DFT results

formula  symmetry  system  theory  remark  result
amorphous In-Ga-Zn oxide (In:Ga:Zn = 2:1:3)  -  Zn atom (bonded to 4 O; 3.94 Å from the defect) at an O vacancy with one H 2.6 Å away (charge -1; as H on metal; the missing O was bonded to 3 In and 1 Zn; the metals nearest to the vacant site are In at 1.8 Å, Zn at 2.3 Å, In at 2.3 Å, In at 2.6 Å and Zn at 2.8 Å)  LAK on r2SCAN geometries  such values missed their lab check; a learned potential made the glass; it may ionize in a larger cell; metals trap two of the electrons, and in HSE06 such forms are almost never as stable as charge +1  zinc-67 quadrupolar coupling C_Q 23.9 MHz
monoclinic hafnium(IV) oxide  P21/c, No. 14  nearest-neighbor In_Hf–N_O pair, charge +3, spin 1/2, on the O site with 3 Hf at a mean 2.08 Å, about C1 symmetry, nucleus: Hf with 7 O at 2.02 to 2.24 Å and 1 N at 2.58 Å, 2.58 Å from the atom with the most spin  r2SCAN on HSE06 geometries  the isotropic part lacks core polarization  A_iso(¹⁷⁷Hf) 15.9 MHz; ¹⁷⁷Hf anisotropic hyperfine parameter b (A∥ = a + 2b) 1.03 MHz
rhombohedral barium metatitanate  -  Pd_i  r2SCAN with HSE06 band edges  a lower state may be missing; a further charge may be stable  maximum stable charge state, q_max 4 e; lower end of the stable charge-state range 0.00 e
diffusion of the pair of substitutional Sb and a vacancy on Si sites along the (112)[1-10] symmetric tilt grain boundary in C11b WSi2  -  -  DFT (PBEsol)  not checked against measurements  segregation energy relative to the same defect in bulk WSi2 (negative = favourable) -3.21 eV
cubic Y2O3 (yttrium sesquioxide)  Ia-3, No. 206  bixbyite, tensile strain along [110] with the remaining stresses zero  RPBE  not checked against measurements  nominal tensile strain at the stress maximum 15 %
slab model of the orthorhombic Pca21 ZrO2 (111) surface (free-standing, 6 cation layers)  -  polar axis [001], adsorbed species: OH⁻ (positive face) and H⁺ (negative face), 1 each per 46 Å²  one-shot HSE06 on r2SCAN+rVV10 orbitals and geometries  not checked against measurements  surface energy σ (mean of both faces, relative to the crystal and free H2O at 0 K) 0.9 J m⁻²; excess energy over the bulk monoclinic (P21/c) polymorph and free H2O molecules at 0 K 280.3 meV per cation; ΔE_bulk of the parent phase relative to the m-phase (P21/c) 62.4 meV per cation; ΔE per surface charge pair added by H2O uptake, vs. the bare slab (negative if favorable) -2.027 eV
amorphous InGaZnO_x (In/Ga/Zn molar ratio 5/1/3)  -  O atom (bonded to 1 In, 2 Ga and 1 Zn; 3.72 Å from the defect) at interstitial H (charge +1; as a hydroxyl; nearest metals Zn at 2.4 Å, Zn at 2.5 Å, Zn at 2.5 Å, In at 2.6 Å and In at 2.7 Å)  LAK on r2SCAN geometries  such values missed their lab check; a learned potential made the glass; the structure isn't a minimum in HSE06; includes a lasting rearrangement of the glass; the sign means little, as η is near 1  ¹⁷O C_Q -1.04 MHz
zinc-blende cadmium(II) telluride  F-43m, No. 216  As_Cd, chemical potentials referenced to the elemental phases  rev-vdW-DF2 with HSE06 band edges  not checked against measurements  formation energy with the Fermi level at midgap 1.77 eV; equilibrium charge state for a mid-gap Fermi level 1 e
H loss from Si3H8* to give SiH3SiHSiH3* and H* on the Si-terminated (112) facet of tetragonal-phase MoSi2 already carrying 6.5 Br adatoms per nm²  -  surface cell area 1.24 nm²  r2SCAN+rVV10//rev-vdW-DF2  the same calculation in rev-vdW-DF2 missed its lab check on clean surfaces' barriers; the surface itself rearranges; the layer rearranges into a higher form than its reference, and a lower one may exist; the layer has a lower arrangement that the search missed  reverse reaction barrier with respect to separately adsorbed products 1.31 eV
gas-phase insertion TaH3Cp2 + SiHCl → TaH2(SiH2Cl)Cp2  -  -  PBE0-D3(BJ)//ωB97X-D3(BJ)  the same calculation in ωB97M-V missed its lab check on transition metals' reaction enthalpies  ΔH_rxn at 298 K -277.7 kJ/mol
Ga-Zn-O in the amorphous phase (Ga:Zn at. ratio 2:1)  -  O atom (bonded to 2 Ga and 1 Zn; 2.10 Å from the defect) at an O vacancy holding two H (charge +2; as one H on metal and a hydroxyl; the missing O was bonded to 2 Ga and 1 Zn; nearest metals Ga at 1.7 Å, Zn at 2.0 Å, Ga at 2.5 Å, Zn at 2.9 Å and Ga at 3.1 Å)  DFT (r2SCAN)  such values missed their lab check; a learned potential made the glass; includes a lasting rearrangement of the glass  ¹⁷O C_Q 3.82 MHz; ηQ 0.53
N vacancy with added F near the interface of Si3N4 on the polar faces of GaN  -  interface 2, GaN (000-1) (N face)/amorphous Si3N4, d = 1.4 Å into the Si3N4  DFT (r2SCAN)  one site in one model; shallow levels aren't counted  stable defect charge at EF − EV = 0, with EV that of GaN 2 e; q (EF at GaN CBM) 0.00 e
Ir(CH2CHCH2)(CO)3_ads → Ir(CH2CHCH2)(CO)2_ads + CO_ads on the Ir(111) slab (areal density of preadsorbed CO = 5.6 nm⁻²)  -  surface cell area 1.61 nm²  harmonic transition-state theory on optB88-vdW//rev-vdW-DF2  the same calculation in rev-vdW-DF2 missed its lab check on clean surfaces' barriers; the barrier may be far too high, as the path may not begin at the reactant's lowest pose; may be too fast, as any rise to the separated fragments isn't counted  log10 of the reactive sticking probability at 300 °C, assuming no blocking by the layer 0.0
clean (100) surface of copper  -  N atom (in C6H18N3Sn; bonded to 2 C and Sn; one of 2 alike) of reacted Sn(NMe2)4 (split into C6H18N3Sn (on Cu) and C2H6N (on Cu)), adsorption density 0.99 nm⁻²  r2SCAN ΔSCF on r2SCAN+rVV10 geometries  not checked against measurements; other products may be lower  work-function-corrected N 1s binding energy shift (adsorbate-free surface Φ added) from N bonded to 2 C and Sn in tetrakis(dimethylamido)tin(IV) vapour -1.25 eV; N 1s core-level shift excluding final-state screening (vs. N coordinated to 2 C and one Sn in Sn(NMe2)4 gas, adsorbate-free substrate work function added) 0.54 eV; final-state (screening) part of the N 1s shift (relative to N bonded to 2 C and Sn in gaseous Sn(NMe2)4, after adding the adsorbate-free surface's work function) -1.79 eV
substitutional Ta on Al sites at the Σ3 (111)[1-10] STGB in CsCl-structured NiAl  -  solute concentration per unit boundary area: 7.04 nm⁻²  DFT (r2SCAN)  -  nearest-neighbor Ta-Ni distance (shortest) 2.63 Å; nearest-neighbor Ta-Al distance (shortest) 2.99 Å; Bader charge of the Ta solute 1.29 e; increase in normal expansion over the pure, solute-free grain boundary 0.22 Å
nitrogen at the symmetric [001] tilt boundary Σ13 (510) of bcc tungsten  -  interstitial solute, N/A = 3.91 nm⁻²  PBEsol + SOC + Landauer transport  the same calculation in r2SCAN missed its lab check on pure metals' clean boundaries; the solute changed the boundary's structure; may not be converged  solute contribution to the specific grain boundary resistance 0.677 fΩ m²; specific resistance 1.62 fΩ m²; average probability of electron reflection 56.8 %; Landauer–Büttiker conductance per unit area 0.3509 ×10¹⁵ S/m²
cubic Ta (elemental tantalum)  Im-3m, No. 229  P_i, PH3 and H2 partial pressures of 1 bar each, compound formation neglected  PBEsol on rescaled r2SCAN geometries  not checked against measurements  base-10 logarithm of the solid solubility of phosphorus at 100 °C in atoms per matrix atom -4.3; base-10 logarithm of the solid solubility of phosphorus at 400 °C in atoms per matrix atom -2.0
4H polytype of SiC (P6₃mc) with vanadium substituted for 2.78% of its carbon atoms (1.3×10²¹ dopants per cm³)  -  periodic array of neutral dopants, hexagonal site beside 4 Si, at the undoped r2SCAN lattice, site symmetry m, no SOC  LAK on r2SCAN geometries  not checked against measurements; another form is close in energy, and other methods may prefer it  theoretical band center of the lowest spin-majority impurity band in the band gap, measured from the valence band maximum 0.41 eV; theoretical lower band edge of the lowest impurity band in the majority-spin channel inside the gap, above the valence-band top 0.32 eV; theoretical top of the lowest majority-spin impurity band in the gap above the valence band edge 0.47 eV; filling fraction of the lowest in-gap impurity band in the majority spin channel 100 %; V character of the lowest majority spin in-gap impurity band 49 %; V-neighbor fraction of the lowest majority-spin IB in the gap 19 %
the reaction AlCl3* → AlCl2* + Cl* on Al/Sc-terminated Al3Sc(111) precovered with 3.0 (Cp) per nm²  -  2.03 nm² cell  harmonic transition-state theory on RPBE//rev-vdW-DF2  the surface itself rearranges; the saddle has no imaginary mode on a rigid slab; may include a further rebuilding of the surface; may be too fast, as any rise to the separated fragments isn't counted  log10(kf/s⁻¹) at 200 °C 6.3; log10(kf/s⁻¹) at 300 °C 7.4; log10(kf/s⁻¹) at 400 °C 8.1
reaction 13 Al(CH3CH(CH2)CH3)3(g) + 2 IrF6(g) → Ir2Al9(s) + 4 AlF3(g) + 39 CH3C(CH2)CH3(g) + 39/2 H2(g)  -  -  optB88-vdW//rev-vdW-DF2  this method missed its lab check, putting depositions too far uphill  electronic reaction energy ΔEr -4.60 eV; free energy change of the reaction at 200 °C, 1 bar of each gas -43.73 eV; free energy change of the reaction at 300 °C, 1 bar of each gas -50.69 eV; free energy change of the reaction at 400 °C, 1 bar of each gas -57.67 eV
α-cristobalite SiO2(101) with 4.9 single silanols per nm²  -  loss peak (mostly the bend of OH bonded to Hf and Si) in the infrared difference spectrum (after less before, reacting groups only, field normal to the surface, 20 cm-1 line width) of the step O-HfCl3* + tBuOH → O-HfCl2(OtBu)* + HCl (earlier: HfCl4 binds at O-H and loses Cl as HCl), 1.6 nm² cell  r2SCAN+rVV10  not checked against measurements; the product may have lower forms  IIR lost per cell (one line of equal height) 110 km/mol
amorphous In-Ga-Zn oxide (In:Ga:Zn = 3:2:1)  -  H atom (neighbours Ga at 1.73 Å (which has 5 O), Ga at 1.92 Å (4 O); nearest O at 2.37 and 2.50 Å) at interstitial H (charge -1; as H on metal; nearest metals Ga at 1.7 Å, Ga at 1.9 Å, Ga at 2.8 Å, Ga at 2.9 Å and In at 3.3 Å)  LAK on r2SCAN geometries  such values missed their lab check, which had only other elements; a learned potential made the glass; usually not the lowest form at this charge  ²H C_Q 0.065 MHz; ηQ 0.06
(111) surface of germanium with every outermost atom terminated by a single hydrogen atom  -  etch step (*Ge)GeH3 + HCl(g) → *GeH + GeH3Cl(g) (HCl breaking the last Ge-Ge back bond), 1.25 nm² surface cell  transition-state theory on HSE06-D3(BJ)//r2SCAN+rVV10  r2SCAN+rVV10 missed its lab check on barriers  log10 of the elementary-step rate per free surface site in s⁻¹ from the gas at p = 1 Torr and T = 25 °C -22.0; log10 of the elementary-step rate per free surface site in s⁻¹ from the gas at p = 1 Torr and T = 250 °C -11.6; log10 of the elementary-step rate per free surface site in s⁻¹ from the gas at p = 1 Torr and T = 600 °C -5.9; log₁₀[k(25 °C)/s⁻¹] for reaction from the adsorbed complex -16.8; log₁₀[k(250 °C)/s⁻¹] for reaction from the adsorbed complex -5.5
interstitial H near the Al2O3/Ge(001) interface  -  4.6 Å into the amorphous Al2O3 from interface 1, the upper (001) face of Ge against Al2O3, bonded to 1 O at charge +1, bonded to 2 Al at charge -1  hybrid DFT (HSE06)  one site in one model; shallow levels aren't counted; includes a wider rearrangement of the stack  stable defect charge state q from VBM to CBM of Ge 1 e